First-principles data

- cubic BAs, Mg_B defect: DD-RSH-CAM closest magnesium–arsenic distance, charge state 0 2.32 Å, Mg dopant offset from the lattice site at q = 0 0.05 Å, closest magnesium–arsenic distance, charge state -1 2.30 Å, Mg dopant offset from the lattice site at q = -1 0.01 Å